Crystal	Symmetry	Theory	Result
AgCl₆KPu	P-31c	r²SCAN+U	EFG Vzz (Cl) -5.41 ×10²¹ V/m²; Cl quadrupolar asymmetry parameter ηQ 0.74; magnitude of e²qQ/h at the Cl site 10.7 MHz; highest Cl NQR frequency 5.82 MHz
BrOTl₃	P6₃/mmc	r²SCAN+rVV10	EFG Vzz (Br) -6.64 ×10²¹ V/m²; Br quadrupolar asymmetry parameter ηQ 0.00; magnitude of e²qQ/h at the Br site 49.5 MHz; highest Br NQR frequency 24.8 MHz